When a C atom (in a molecule with no bond to the surface; bonded to 3 H and C; C-C 1.50 Å; one of 2 alike) of intact adsorbed (2,4-dimethylpentadienyl)(ethylcyclopentadienyl)ruthenium on amorphous SiO2 with 4.1 OH per nm² (coverage 0.69 per nm²) is calculated with r2SCAN ΔSCF on r2SCAN+rVV10 geometries (remark: its lab check passed, but had no case like this; one small patch, and a learned potential made the glass; the surface is metastable, as it has a lower form), the C 1s core-level binding energy (CLBE, from the surface's pre-adsorption vacuum level, aligned to one measured peak) is 290.35 eV.